Compound	Symmetry	System	Method	Result
LiCu2TaSeS3	C2	-	MACE-MPA-0 (machine-learned potential)	polycrystalline shear wave velocity 1.787 km s⁻¹; Debye temperature derived from elastic moduli 204.0 K
Al1 Pb1 Y4 Zn4	P4/m, no. 83	-2.4% biaxial strain in the (100) plane	r²SCAN	lattice parameter c 4.382 Å; volumetric mass density 6.519 g/cc; average nearest-neighbor distance 2.728 Å; shortest Zn nearest-neighbour distance 2.471 Å; longest Zn bond length in the first coordination shell 3.139 Å; strain perpendicular to the (100) plane 1.665 %
Cu5 U1	F-43m, no. 216	-	LDA+SOC	average volume per atom 13.3 Å^3/atom
Ti2Pd3NiGe3	Amm2	-0.75% biaxial strain in the (001) plane	r²SCAN	longest Ni bond length in the first coordination shell 2.526 Å; strain perpendicular to the (001) plane 0.743 %
Cd1 Pb1 S3 Sn1	P3m1, no. 156	-	r²SCAN	E<sub>f</sub> -0.60 eV/atom
Sb2As2Se3Te3	R3m	-	MACE-MPA-0+D3(BJ) (machine-learned potential)	G<sub>Hill</sub> 17.57 GPa; Young's modulus (Voigt–Reuss–Hill average) 44.80 GPa; stiffness matrix element C11 74.52 GPa; stiffness matrix element C12 25.12 GPa; stiffness matrix element C13 23.49 GPa; stiffness matrix element C33 32.36 GPa
InSbSeTe2	R3m	at 6 GPa	r2SCAN+D3(BJ)	relative change in volume ΔV/V<sub>0</sub> -11.74 %
Fe5 Si1	P4/mmm, no. 123	-	PET-OMat-S (machine-learned potential)	G<sub>Hill</sub> 79.98 GPa; Young's modulus (Voigt–Reuss–Hill average) 200.9 GPa; stiffness matrix element C11 177.8 GPa; stiffness matrix element C12 87.08 GPa; stiffness matrix element C13 123.7 GPa; stiffness matrix element C33 257.9 GPa